Relaxed structures from a DFT study of these cases:
- a Se vacancy with added H near the interface of amorphous Al2O3 on monolayer WSe2
- a Se vacancy near the interface of amorphous Al2O3 on monolayer WSe2

They can include metastable forms and reference structures, such as a clean host or a free molecule. Learned potentials proposed many of the starting structures, and made any amorphous part.

A periodic cell (Al64H9O100Se32W16, charge +1), relaxed in r2SCAN+rVV10:
221
Lattice="13.1978 0 0 0 11.4296 0 0 0 19.3007" pbc="T T T"
Se 3.638 0.324 1.525
Se 6.951 0.333 1.527
Se 1.986 3.172 1.538
Se 5.295 3.168 1.535
Se 3.642 6.012 1.504
Se 6.954 6.019 1.518
Se 1.984 8.894 1.514
Se 5.291 8.896 1.493
Se 8.601 8.899 1.522
Se 11.887 8.908 1.544
Se 0.359 0.307 1.575
Se 10.247 0.33 1.567
Se 8.588 3.191 1.572
Se 11.876 3.215 1.613
Se 0.331 6.038 1.552
Se 10.241 6.06 1.575
W 0.36 2.227 3.23
W 3.64 2.224 3.205
W 6.939 2.225 3.217
W 10.224 2.229 3.242
W 2.004 5.077 3.196
W 5.294 5.08 3.189
W 8.589 5.094 3.226
W 11.884 5.115 3.247
W 3.646 7.925 3.157
W 6.933 7.936 3.165
W 0.345 7.951 3.201
W 10.24 7.957 3.22
W 2.012 10.789 3.205
W 5.293 10.799 3.18
W 8.582 10.797 3.203
W 11.898 10.799 3.228
Se 3.652 6.035 4.846
Se 2.025 8.869 4.844
Se 5.276 8.884 4.823
Se 8.553 8.883 4.844
Se 0.366 0.314 4.877
Se 3.659 0.316 4.868
Se 6.928 0.311 4.87
Se 10.224 0.305 4.889
Se 2.007 3.184 4.887
Se 5.285 3.183 4.874
Se 8.571 3.185 4.901
Se 11.897 3.186 4.889
Se 0.367 6.046 4.866
Se 6.924 6.054 4.861
Se 10.226 6.064 4.903
Se 11.899 8.898 4.886
H 1.031 6.899 7.025
H 1.351 10.405 7.054
H 9.105 5.634 7.428
H 12.022 3.469 7.628
H 7.043 7.837 7.713
O 11.943 11.408 7.689
O 6.571 8.686 7.784
O 9.301 9.574 7.763
O 1.091 9.891 7.827
O 1.057 1.606 7.917
O 9.046 4.835 7.96
O 0.944 6.954 7.991
Al 10.23 11.099 8.007
O 6.461 5.488 8.123
O 3.824 6.849 8.115
O 8.773 0.505 8.205
O 11.542 2.846 8.21
O 6.727 2.747 8.332
O 11.637 5.368 8.326
O 11.743 8.311 8.329
O 6.259 11.237 8.305
O 3.931 1.281 8.395
Al 7.632 10.193 8.367
Al 12.657 1.458 8.46
O 4.014 4.067 8.539
Al 4.924 8.274 8.49
O 3.845 9.656 8.606
Al 12.617 9.895 8.591
Al 5.019 2.642 8.706
Al 12.494 6.751 8.729
Al 7.527 4.334 8.804
Al 10.454 4.224 8.937
Al 4.961 5.651 8.891
Al 4.696 11.188 8.982
Al 2.271 1.367 9.081
Al 7.926 1.69 9.106
Al 2.341 6.673 9.052
Al 10.177 8.764 9.064
Al 2.073 9.632 9.368
O 9.057 3.033 9.522
O 10.97 10.349 9.623
O 5.542 7.363 9.828
O 1.93 5.187 9.876
O 9.375 7.527 9.903
O 0.34 9.426 10.026
O 2.316 11.263 10.018
O 7.974 9.815 10.104
O 12.7 1.103 10.204
Al 3.228 3.949 10.211
O 2.498 8.02 10.216
O 2.092 2.524 10.441
O 4.918 2.718 10.531
O 12.923 6.757 10.474
O 7.378 1.101 10.641
O 7.239 4.326 10.639
O 10.243 4.875 10.675
O 4.546 5.252 10.653
O 4.725 11.403 10.724
Al 0.625 5.312 11.134
Al 8.124 8.299 11.14
Al 11.557 0.045 11.154
Al 8.846 3.76 11.277
O 12.867 3.787 11.256
Al 10.302 6.611 11.328
Al 12.799 8.557 11.396
Al 5.774 1.159 11.55
Al 0.522 2.118 11.537
Al 5.357 6.992 11.504
Al 8.169 11.047 11.451
O 9.853 0.264 11.648
Al 5.649 4.077 11.601
O 11.074 8.202 11.726
Al 3.145 11.38 11.665
O 8.687 6.801 12.009
Al 2.607 8.008 12.011
O 6.497 8.266 12.037
O 10.077 2.809 12.16
Al 11.359 4.056 12.208
O 12.265 10.177 12.236
O 3.215 9.699 12.408
O 1.478 0.366 12.529
O 1.622 5.547 12.506
O 8.685 9.432 12.485
O 12.178 1.183 12.633
O 6.062 5.685 12.639
O 3.993 7.123 12.64
O 0.923 8.198 12.558
O 6.674 11.213 12.551
O 6.232 2.63 12.658
O 11.285 5.809 12.674
O 3.925 1.225 12.801
O 4.131 4.104 13.024
O 1.407 2.806 13.08
O 8.363 4.432 13.114
Al 10.424 9.327 13.095
Al 10.206 1.251 13.227
Al 7.714 6.072 13.185
Al 13.132 11.272 13.485
Al 6.944 8.975 13.635
Al 2.251 4.45 13.729
O 8.359 1.533 13.766
O 11.851 3.625 13.848
Al 4.62 5.801 13.815
Al 2.363 1.304 13.896
Al 4.826 2.553 13.921
Al 7.604 3.11 13.96
O 10.431 10.848 14.049
Al 7.133 0.337 14.144
Al 3.561 9.718 14.142
Al 11.425 6.402 14.311
Al 0.796 8.302 14.301
Al 0.113 2.897 14.406
O 7.499 7.362 14.37
O 10.582 8.019 14.391
O 5.193 9.29 14.631
O 0.109 9.883 14.71
O 3.185 5.539 14.838
O 7.543 10.201 14.79
O 0.561 1.2 14.86
O 5.767 1.152 14.932
O 6.17 3.662 14.872
O 2.496 8.439 14.852
O 2.945 11.229 14.868
O 10.608 1.657 14.98
O 3.285 2.547 14.956
O 13.026 6.977 14.962
O 1.038 4.253 15.067
Al 10.83 3.393 15.332
O 10.702 5.273 15.48
O 5.46 6.295 15.469
Al 10.261 11.419 15.739
O 8.979 3.505 15.861
Al 7.174 6.976 16.113
Al 10.179 8.284 16.139
O 12.421 2.952 16.254
O 8.565 0.543 16.386
Al 4.008 5.776 16.356
Al 5.38 9.485 16.418
O 9.025 7.043 16.541
O 9.546 9.822 16.545
Al 13.012 9.914 16.545
Al 7.852 10.25 16.546
O 11.866 11.292 16.543
Al 6.228 4.043 16.581
Al 2.831 11.293 16.645
Al 5.697 1.104 16.707
Al 13.105 1.193 16.669
Al 3.235 2.823 16.719
Al 0.506 4.156 16.737
Al 9.257 5.271 16.667
Al 2.646 8.304 16.672
Al 13.002 7.147 16.79
O 6.8 8.559 16.836
O 7.384 5.315 16.9
O 11.769 8.41 16.898
Al 8.569 2.159 16.998
O 4.455 4.139 17.005
O 0.96 8.511 17.014
O 3.684 9.73 16.97
O 6.212 10.922 17.088
O 1.128 11.267 17.084
O 3.948 1.214 17.161
O 6.766 2.446 17.267
O 1.638 2.951 17.36
O 3.354 6.946 17.376
O 13.174 5.605 17.491
O 10.102 4.784 18.133
O 9.862 2.199 18.172
H 11.011 5.108 18.19
H 11.399 1.699 18.331
O 12.399 1.507 18.398
H 10.047 3.16 18.356
H 12.782 2.23 18.915

A periodic cell (Al64H9O100Se32W16, charge -1), relaxed in r2SCAN+rVV10:
221
Lattice="13.1978 0 0 0 11.4296 0 0 0 19.3007" pbc="T T T"
Se 1.555 1.49 1.386
Se 4.836 1.5 1.381
Se 8.127 1.497 1.393
Se 3.186 4.346 1.392
Se 6.488 4.349 1.409
Se 13.075 4.355 1.413
Se 1.535 7.196 1.388
Se 4.847 7.189 1.387
Se 8.142 7.188 1.4
Se 11.419 7.193 1.399
Se 3.188 10.059 1.373
Se 6.488 10.054 1.373
Se 9.774 10.064 1.38
Se 13.079 10.06 1.36
Se 11.393 1.465 1.453
Se 9.753 4.35 1.47
W 3.192 0.536 3.046
W 6.474 0.535 3.039
W 13.103 0.529 3.036
W 1.535 9.114 3.036
W 4.837 9.102 3.04
W 8.131 9.104 3.05
W 11.437 9.108 3.039
W 9.76 0.531 3.072
W 1.541 3.392 3.064
W 4.832 3.396 3.065
W 8.116 3.385 3.094
W 11.43 3.398 3.078
W 3.196 6.248 3.057
W 6.487 6.252 3.076
W 9.781 6.256 3.095
W 13.078 6.257 3.065
Se 1.543 1.48 4.719
Se 4.834 1.482 4.723
Se 8.1 1.47 4.732
Se 11.466 1.486 4.698
Se 3.182 4.345 4.734
Se 13.088 4.346 4.742
Se 1.54 7.216 4.704
Se 4.836 7.211 4.728
Se 8.127 7.218 4.748
Se 11.441 7.221 4.74
Se 3.187 10.058 4.707
Se 6.477 10.067 4.704
Se 9.789 10.055 4.703
Se 13.082 10.061 4.705
Se 6.469 4.349 4.752
Se 9.782 4.335 4.765
H 9.842 0.913 6.224
H 1.195 7.557 7.067
H 1.404 11.104 7.254
H 9.255 6.103 7.492
Al 10.201 0.31 7.602
O 11.988 0.384 7.805
H 7.175 8.316 7.77
O 9.392 10.073 7.81
O 6.682 9.15 7.85
O 1.202 10.389 7.871
O 1.097 1.961 7.966
O 9.189 5.282 7.986
O 1.078 7.462 8.028
O 3.965 7.29 8.148
O 6.599 5.924 8.171
O 11.879 8.825 8.306
O 6.349 0.254 8.354
O 11.438 3.136 8.352
O 6.825 3.18 8.394
O 11.757 5.887 8.353
O 4.012 1.725 8.453
Al 12.648 1.961 8.501
Al 7.778 10.706 8.5
O 8.877 0.858 8.579
O 4.142 4.511 8.573
Al 5.058 8.722 8.55
Al 12.598 7.268 8.741
O 3.961 10.091 8.657
Al 12.708 10.405 8.703
Al 5.124 3.071 8.769
Al 10.677 4.608 8.857
Al 7.683 4.771 8.854
Al 5.101 6.094 8.942
Al 4.792 0.205 9.036
Al 2.327 1.796 9.116
Al 2.472 7.129 9.072
Al 10.343 9.345 9.087
Al 8.022 2.159 9.239
Al 2.187 10.073 9.405
O 9.065 3.551 9.592
O 2.025 5.645 9.878
O 5.66 7.798 9.889
O 11.236 10.682 9.882
O 9.591 8.087 9.976
O 2.446 0.272 10.071
O 0.511 9.856 10.087
Al 3.32 4.408 10.216
O 8.046 10.271 10.223
O 12.863 1.55 10.284
O 2.647 8.447 10.262
O 2.192 2.986 10.454
O 13.01 7.245 10.509
O 5.018 3.165 10.592
O 7.326 4.84 10.709
O 10.4 5.34 10.705
O 4.629 5.696 10.697
O 4.843 0.403 10.784
O 7.445 1.577 10.768
Al 0.731 5.809 11.145
Al 11.672 0.482 11.177
Al 8.307 8.771 11.201
Al 8.977 4.28 11.29
O 13.001 4.279 11.306
Al 10.481 7.092 11.343
Al 8.289 0.103 11.513
Al 0.617 2.608 11.53
Al 12.908 9.06 11.451
Al 5.84 1.611 11.635
Al 5.752 4.548 11.631
Al 5.502 7.48 11.571
Al 3.258 0.378 11.708
O 9.976 0.731 11.745
O 11.233 8.651 11.898
O 8.846 7.253 12.031
Al 2.717 8.419 12.052
O 6.663 8.718 12.1
O 10.177 3.292 12.205
Al 11.464 4.541 12.211
O 12.407 10.664 12.334
O 1.784 6.066 12.492
O 3.348 10.131 12.451
O 1.64 0.804 12.607
O 1.048 8.68 12.612
O 8.824 9.894 12.589
O 6.796 0.21 12.651
O 12.32 1.68 12.713
O 6.339 3.108 12.715
O 6.188 6.159 12.695
O 11.435 6.281 12.717
O 4.136 7.596 12.707
O 4.086 1.686 12.839
O 1.56 3.282 13.084
O 4.255 4.583 13.089
O 8.491 4.925 13.173
Al 7.85 6.567 13.215
Al 10.583 9.823 13.175
Al 10.353 1.745 13.275
Al 0.08 0.331 13.525
Al 2.395 4.953 13.724
Al 7.147 9.492 13.66
O 8.481 2.022 13.847
Al 2.51 1.778 13.927
Al 7.698 3.588 13.94
O 11.97 4.101 13.858
Al 4.768 6.28 13.872
Al 4.957 3.037 13.982
O 10.576 11.335 14.143
Al 7.268 0.817 14.217
Al 3.716 10.18 14.173
Al 11.572 6.924 14.332
Al 0.939 8.82 14.346
Al 0.246 3.385 14.383
O 7.655 7.85 14.418
O 10.73 8.528 14.485
O 5.348 9.779 14.677
O 0.265 10.395 14.787
O 3.114 0.273 14.904
O 0.733 1.708 14.897
O 6.312 4.148 14.92
O 3.325 6.017 14.888
O 2.64 8.925 14.911
O 7.695 10.694 14.886
O 5.904 1.639 15.002
O 10.74 2.16 15.04
O 3.426 3.011 15.004
O 1.164 4.76 15.038
O 13.174 7.497 15.014
Al 10.979 3.905 15.355
O 10.868 5.791 15.5
O 5.608 6.78 15.527
Al 10.422 0.502 15.817
O 9.174 4.038 15.957
Al 7.336 7.478 16.16
Al 10.341 8.795 16.219
O 12.581 3.467 16.256
Al 4.153 6.26 16.404
Al 5.551 9.991 16.449
O 8.736 1.048 16.491
O 12.036 0.392 16.626
Al 6.399 4.549 16.621
O 9.179 7.559 16.604
O 9.711 10.329 16.644
Al 13.179 10.431 16.616
Al 8.019 10.758 16.633
Al 3.007 0.352 16.674
Al 0.098 1.71 16.667
Al 0.661 4.679 16.715
Al 9.443 5.79 16.705
Al 2.804 8.799 16.724
Al 5.863 1.61 16.776
Al 3.397 3.319 16.758
Al 13.161 7.667 16.836
O 6.95 9.052 16.902
O 4.621 4.627 17.049
O 7.551 5.822 16.953
O 11.934 8.93 16.977
O 3.854 10.218 17.016
O 1.308 0.348 17.115
Al 8.756 2.682 17.055
O 1.125 9.023 17.088
O 4.104 1.711 17.212
O 6.37 11.425 17.158
O 6.938 2.954 17.314
O 1.804 3.507 17.377
O 3.485 7.423 17.425
O 0.139 6.113 17.51
O 10.38 5.391 18.142
H 11.3 5.688 18.104
O 10.084 2.765 18.192
H 10.291 3.727 18.322
O 12.725 2.128 18.399
H 11.733 2.308 18.359
H 13.146 2.893 18.825

A periodic cell (Al64H9O100Se32W16, net moment 1 μB), relaxed in r2SCAN+rVV10:
221
Lattice="13.1978 0 0 0 11.4296 0 0 0 19.3007" pbc="T T T"
Se 7.726 9.497 1.434
Se 6.061 0.949 1.452
Se 9.379 0.946 1.481
Se 2.763 0.951 1.474
Se 4.417 3.786 1.494
Se 7.74 3.794 1.493
Se 2.764 6.634 1.475
Se 6.075 6.631 1.464
Se 9.378 6.646 1.486
Se 12.671 6.644 1.501
Se 1.119 9.504 1.472
Se 4.414 9.505 1.453
Se 11.025 9.514 1.466
Se 12.644 0.915 1.553
Se 1.123 3.809 1.558
Se 11.044 3.81 1.574
W 4.425 5.7 3.147
W 2.778 8.54 3.131
W 6.075 8.552 3.11
W 9.382 8.567 3.13
W 12.655 8.553 3.146
W 1.15 11.4 3.149
W 4.42 11.416 3.127
W 7.698 11.397 3.101
W 2.775 2.836 3.182
W 6.084 2.842 3.15
W 9.376 2.837 3.183
W 12.674 2.836 3.219
W 1.129 5.712 3.187
W 7.719 5.696 3.157
W 11.022 5.735 3.183
W 10.994 11.392 3.179
Se 2.791 0.922 4.828
Se 6.072 0.923 4.797
Se 9.325 0.913 4.805
Se 12.675 0.897 4.812
Se 4.438 3.796 4.828
Se 7.712 3.803 4.837
Se 2.796 6.657 4.828
Se 6.072 6.665 4.809
Se 9.35 6.682 4.822
Se 12.674 6.673 4.85
Se 1.125 9.486 4.794
Se 4.433 9.504 4.788
Se 7.717 9.508 4.765
Se 11.014 9.484 4.836
Se 1.143 3.806 4.872
Se 11.013 3.814 4.852
H 10.892 1.877 6.153
H 2.056 11.161 7.125
H 1.579 8.431 7.347
H 9.811 6.285 7.51
H 7.699 8.744 7.62
Al 11.125 1.583 7.723
O 9.735 9.957 7.677
O 7.098 9.483 7.803
O 1.802 10.544 7.823
O 12.703 0.717 7.859
O 9.754 5.431 7.948
O 1.812 2.356 7.985
O 1.564 7.673 7.953
O 7.128 6.031 8.132
O 4.497 7.491 8.084
O 12.438 9 8.184
O 11.923 3.114 8.347
O 7.362 3.352 8.295
O 12.377 5.91 8.337
O 9.599 1.076 8.354
O 4.658 1.907 8.418
Al 8.449 10.88 8.402
O 7.127 0.642 8.461
Al 5.566 8.915 8.531
Al 0.239 2.202 8.604
O 4.639 4.706 8.57
O 4.577 10.362 8.636
Al 13.077 7.406 8.687
Al 0.05 10.588 8.653
Al 5.684 3.311 8.758
Al 8.235 4.892 8.814
Al 11.183 4.741 8.881
Al 5.644 6.289 8.906
Al 10.858 9.566 8.916
Al 5.49 0.429 9.02
Al 2.981 7.367 8.98
Al 3.016 2.041 9.139
Al 8.445 2.169 9.08
Al 2.775 10.319 9.389
O 9.602 3.635 9.489
O 2.495 5.905 9.798
O 6.204 7.945 9.82
O 11.819 10.844 9.809
O 10.307 8.292 9.964
O 1.088 10.007 10.003
O 3.013 0.508 10.067
Al 3.791 4.707 10.196
O 3.246 8.673 10.183
O 8.702 10.466 10.161
O 0.297 1.756 10.322
O 2.812 3.217 10.486
O 0.212 7.395 10.484
O 5.693 3.296 10.555
O 8.112 1.751 10.739
O 7.909 4.984 10.66
O 10.959 5.454 10.659
O 5.176 5.858 10.668
O 5.45 0.591 10.763
Al 12.276 0.617 11.144
Al 1.223 5.989 11.115
Al 8.949 8.939 11.133
Al 9.534 4.358 11.22
O 0.357 4.42 11.283
Al 11.135 7.273 11.307
Al 0.278 9.274 11.419
Al 8.905 0.265 11.49
Al 6.091 7.642 11.515
Al 6.492 1.793 11.584
Al 1.233 2.768 11.593
Al 6.325 4.696 11.594
Al 3.863 0.597 11.695
O 10.596 0.86 11.731
O 9.461 7.412 11.965
Al 3.324 8.652 11.979
O 11.845 8.84 11.997
O 7.264 8.874 12.012
O 10.751 3.413 12.157
Al 12.018 4.67 12.202
O 13.129 10.882 12.226
O 2.344 6.144 12.418
O 3.922 10.337 12.412
O 1.643 8.803 12.537
O 7.398 0.381 12.604
O 2.225 1.026 12.58
O 6.768 6.322 12.632
O 4.708 7.772 12.632
O 9.383 10.039 12.564
O 12.897 1.855 12.74
O 6.936 3.262 12.689
O 11.998 6.411 12.7
O 4.656 1.864 12.833
O 2.127 3.452 13.109
O 4.845 4.738 13.06
O 9.076 5.067 13.13
Al 8.448 6.712 13.135
Al 11.066 9.898 13.241
Al 10.956 1.887 13.252
Al 0.677 0.493 13.498
Al 7.716 9.62 13.601
Al 2.949 5.103 13.706
O 9.073 2.164 13.815
Al 5.331 6.44 13.807
Al 3.091 1.949 13.932
Al 8.289 3.735 13.911
O 12.522 4.25 13.861
Al 5.543 3.187 13.95
O 11.175 0.005 14.126
Al 4.277 10.346 14.142
Al 7.857 0.957 14.189
Al 12.116 7.037 14.33
Al 1.504 8.945 14.278
Al 0.802 3.533 14.4
O 8.234 7.98 14.361
O 11.234 8.614 14.524
O 5.907 9.92 14.628
O 0.836 10.525 14.737
O 3.882 6.194 14.828
O 8.265 10.813 14.833
O 3.673 0.428 14.887
O 1.31 1.855 14.904
O 6.894 4.272 14.893
O 3.203 9.073 14.852
O 6.478 1.763 14.965
O 11.314 2.279 15.033
O 4.013 3.171 14.996
O 1.731 4.911 15.047
O 0.53 7.635 14.969
Al 11.538 4.031 15.358
O 11.432 5.916 15.534
O 6.174 6.921 15.458
Al 10.984 0.615 15.792
O 9.728 4.157 15.933
Al 7.888 7.597 16.103
O 13.147 3.601 16.259
Al 4.724 6.403 16.344
Al 10.889 8.902 16.257
O 9.273 1.158 16.413
Al 6.101 10.113 16.403
O 12.595 0.501 16.602
Al 6.954 4.664 16.59
O 9.719 7.672 16.627
O 10.262 10.449 16.647
Al 0.549 10.551 16.568
Al 8.566 10.866 16.583
Al 3.558 0.489 16.657
Al 6.415 1.723 16.733
Al 0.638 1.833 16.665
Al 1.235 4.813 16.724
Al 9.976 5.902 16.712
Al 3.369 8.929 16.663
Al 3.965 3.458 16.75
Al 0.533 7.79 16.795
O 7.502 9.173 16.846
O 8.088 5.944 16.924
Al 9.288 2.783 16.996
O 5.183 4.777 17.017
O 12.5 9.047 16.97
O 1.693 9.148 17.037
O 4.408 10.353 16.979
O 6.926 0.109 17.124
O 1.859 0.476 17.109
O 4.665 1.841 17.202
O 7.483 3.066 17.288
O 2.378 3.645 17.391
O 4.076 7.57 17.376
O 0.722 6.255 17.509
O 10.579 2.822 18.174
O 10.83 5.456 18.196
H 11.748 5.758 18.204
H 12.201 2.395 18.349
H 10.766 3.785 18.333
O 0.002 2.235 18.395
H 0.414 2.989 18.85

A periodic cell (Al64H9O100Se32W16, net moment 1 μB), relaxed in r2SCAN+rVV10:
221
Lattice="13.1978 0 0 0 11.4296 0 0 0 19.3007" pbc="T T T"
Se 4.233 0.935 1.547
Se 7.57 0.966 1.485
Se 4.243 6.619 1.496
Se 7.548 6.647 1.537
Se 2.567 9.511 1.531
Se 5.863 9.537 1.536
Se 9.186 9.521 1.543
Se 0.948 0.94 1.571
Se 10.835 0.95 1.595
Se 2.575 3.792 1.56
Se 5.886 3.789 1.553
Se 9.171 3.818 1.605
Se 12.47 3.841 1.639
Se 0.923 6.652 1.578
Se 10.844 6.684 1.588
Se 12.477 9.529 1.558
W 5.952 0.055 3.195
W 4.229 2.84 3.217
W 7.524 2.808 3.23
W 2.621 5.706 3.214
W 5.882 5.707 3.204
W 9.194 5.736 3.244
W 4.202 8.499 3.172
W 0.93 8.572 3.218
W 7.522 8.558 3.185
W 10.832 8.578 3.236
W 2.576 11.406 3.216
W 9.146 11.428 3.216
W 12.51 11.423 3.243
W 0.943 2.838 3.253
W 10.819 2.856 3.264
W 12.468 5.733 3.274
Se 5.843 9.527 4.811
Se 0.96 0.938 4.908
Se 4.246 0.928 4.872
Se 7.556 0.949 4.939
Se 10.81 0.923 4.894
Se 2.6 3.802 4.901
Se 5.874 3.803 4.881
Se 9.154 3.81 4.908
Se 12.487 3.804 4.926
Se 4.257 6.644 4.886
Se 0.964 6.663 4.88
Se 7.514 6.68 4.876
Se 10.824 6.694 4.933
Se 2.609 9.492 4.858
Se 9.144 9.506 4.861
Se 12.489 9.519 4.905
H 8.695 1.46 7.037
H 1.257 7.413 7.016
H 1.724 10.94 7.002
H 9.487 6.181 7.396
O 12.335 0.612 7.678
O 6.841 9.066 7.82
O 1.445 10.496 7.813
O 9.207 1.606 7.867
O 1.381 2.291 7.946
H 7.193 8.142 7.858
O 9.54 10.457 7.863
Al 10.606 0.512 8.018
O 9.374 5.418 7.97
O 1.186 7.607 7.975
O 4.077 7.442 8.12
O 6.781 6.193 8.214
O 6.653 0.323 8.256
O 7.012 3.416 8.339
O 4.285 1.898 8.402
O 11.588 3.208 8.419
O 11.933 6.005 8.372
O 12.001 9.02 8.368
Al 7.807 10.494 8.415
Al 12.955 2.198 8.478
Al 5.134 8.86 8.495
Al 12.962 10.567 8.538
O 4.313 4.707 8.566
O 4.164 10.303 8.591
Al 5.316 3.292 8.731
Al 12.737 7.417 8.727
Al 10.841 4.728 8.874
Al 7.862 5.008 8.86
Al 5.24 6.281 8.937
Al 5.067 0.379 8.961
Al 2.575 7.312 9.034
Al 2.596 1.999 9.081
Al 8.214 2.397 9.129
Al 10.466 9.543 9.119
Al 2.38 10.283 9.367
O 9.255 3.717 9.614
O 11.233 11.138 9.633
O 2.212 5.831 9.877
O 5.73 8.017 9.88
O 9.677 8.234 9.892
O 2.646 0.47 10.027
O 0.634 10.105 10.011
O 8.224 10.401 10.142
O 13.116 1.728 10.245
Al 3.509 4.609 10.226
O 2.779 8.662 10.201
O 2.44 3.159 10.454
O 5.264 3.331 10.546
O 0.031 7.431 10.47
O 7.682 1.651 10.58
O 5.068 0.586 10.708
O 7.523 5.038 10.695
O 10.57 5.502 10.687
O 4.833 5.864 10.692
Al 0.91 5.971 11.136
Al 11.888 0.739 11.159
Al 8.458 8.918 11.186
Al 9.148 4.45 11.317
O 13.192 4.431 11.266
Al 10.641 7.244 11.294
Al 13.108 9.216 11.377
Al 8.481 0.233 11.472
Al 0.861 2.769 11.511
Al 5.652 7.622 11.546
Al 6.085 1.796 11.553
Al 5.958 4.7 11.635
Al 3.476 0.572 11.66
O 10.156 0.916 11.661
O 11.38 8.86 11.693
O 9.03 7.423 12.013
Al 2.909 8.634 12.001
O 6.823 8.877 12.064
O 10.373 3.462 12.192
Al 11.666 4.7 12.186
O 12.56 10.826 12.241
O 3.542 10.319 12.402
O 1.808 0.979 12.549
O 1.937 6.189 12.497
O 9.015 10.075 12.491
O 6.993 0.426 12.56
O 1.228 8.849 12.552
O 12.481 1.829 12.662
O 6.56 3.255 12.671
O 6.361 6.328 12.677
O 11.636 6.466 12.658
O 4.286 7.757 12.668
O 4.258 1.841 12.794
O 4.447 4.732 13.047
O 1.733 3.435 13.071
Al 10.763 9.986 13.085
Al 10.51 1.896 13.235
O 8.678 5.094 13.15
Al 8.023 6.724 13.186
Al 0.253 0.486 13.488
Al 2.56 5.083 13.723
Al 7.227 9.607 13.666
O 8.674 2.175 13.781
O 12.167 4.277 13.84
Al 4.924 6.428 13.841
Al 2.691 1.929 13.894
Al 5.169 3.181 13.934
O 10.737 0.06 14.061
Al 8.003 3.78 14.079
Al 3.868 10.34 14.141
Al 7.45 0.984 14.154
Al 11.737 7.039 14.301
Al 1.1 8.939 14.298
Al 0.422 3.521 14.382
O 7.802 8 14.382
O 10.899 8.661 14.378
O 5.501 9.911 14.637
O 0.416 10.52 14.71
O 7.844 10.838 14.796
O 3.271 0.424 14.872
O 0.885 1.837 14.862
O 6.079 1.78 14.95
O 6.484 4.294 14.891
O 3.484 6.166 14.85
O 2.799 9.071 14.857
O 10.912 2.302 14.988
O 3.611 3.163 14.956
O 0.137 7.611 14.962
O 1.349 4.874 15.057
Al 11.149 4.031 15.319
O 10.985 5.902 15.46
O 5.756 6.931 15.495
Al 10.576 0.634 15.747
O 9.226 4.125 15.787
Al 7.474 7.611 16.122
Al 10.488 8.928 16.127
O 12.719 3.589 16.25
O 8.863 1.177 16.376
Al 4.299 6.403 16.373
Al 5.689 10.118 16.43
O 12.187 0.513 16.54
O 9.331 7.687 16.53
O 9.857 10.463 16.547
Al 0.125 10.557 16.546
Al 3.147 0.488 16.649
Al 6.522 4.679 16.599
Al 9.552 5.919 16.648
Al 8.161 10.887 16.553
Al 6.005 1.735 16.724
Al 0.248 1.844 16.681
Al 3.535 3.439 16.717
Al 0.806 4.78 16.726
Al 2.946 8.936 16.682
Al 0.112 7.785 16.793
O 7.109 9.194 16.84
O 7.69 5.949 16.897
O 12.074 9.047 16.889
Al 8.867 2.791 16.987
O 4.746 4.764 17.014
O 1.263 9.15 17.018
O 3.995 10.354 16.974
O 6.52 0.123 17.097
O 1.447 0.463 17.078
O 4.256 1.84 17.169
O 7.07 3.081 17.276
O 1.919 3.536 17.326
O 3.636 7.57 17.386
O 0.288 6.235 17.473
O 10.195 2.83 18.104
O 10.38 5.404 18.102
H 11.276 5.748 18.207
H 11.742 2.299 18.334
H 10.37 3.782 18.327
O 12.737 2.12 18.406
H 13.099 2.821 18.971
